First-principles data

r²SCAN+U gives calcium at an interstitial site (Caᵢ) in monoclinic Ba₅Co₄MnO₁₄ (P2₁, no. 4) a binding energy Eb of one inserted Ca atom of 3.62 eV, a single-Ca insertion potential of 1.81 V, an excess volume of the cell with one added Ca atom over the pristine cell of 17.5 Å³ and a change in total magnetic moment of the cell on adding one Ca atom of -2 μB.